Calculated properties

## Ti$_{3}$CoNi$_{2}$ [P4/mmm]
r2SCAN results
volume magnetization μ$_{0M}$: 0.017 T
spin polarization at the Fermi level: -20 %